DFT results

Calculations on C14H18CuMo4N10O13 in P-1 with r2SCAN+rVV10 yield a 3d-projected electron count per Cu site in the occupied bands of 9.2, a DOS-weighted average of E − E_VBM over occupied Cu 3d states of -2.06 eV, a 4d-projected electron count per Mo site in the occupied bands of 3.4, a DOS-weighted average of E − E_VBM over occupied Mo 4d states of -4.54 eV, a 2p-projected electron count per C site in the occupied bands of 2.7 and a DOS-weighted average of E − E_VBM over occupied C 2p states of -4.97 eV.